DFT results

compound & case & functional & remark & 2ξ from tanh fit of the wall profile [Å] \\
\hline
180° domain wall on the (110) plane in tetragonal BaTiO$_{3}$ & both lattice directions normal to the polar axis strained by -0.5% & r²SCAN & the same calculation in r2SCAN+rVV10 missed its lab check & 3.1 \\